Calculated properties

r2SCAN predicts that Bi substituting for Sn in ilmenite CdSnO3 in R-3 (1 in 8) has a lattice constant a of 5.519 Å, a lattice constant c of 15.02 Å, a mean distance from the doped site to its 6 nearest neighbours of 2.225 Å and a change in volume per atom of 1.562 %. r2SCAN gives Cd-site Mg in perovskite CdCsF3 (on 1 of 7 sublattice sites) a lattice constant a of 4.437 Å, a mean distance from the doped site to its 6 nearest neighbours of 2.044 Å and a change in volume per atom of -3.338 %.